Calculated properties

According to PET-MAD (on structures that it relaxed, not DFT), cubic Pb2Pt(110) (Fm-3m) has an E_a(H2S(g) dissociative adsorption, MLIP//MLIP) of 0.00 eV and an activation energy for H2S* dissociation (ML potential energies and geometries) of 0.43 eV.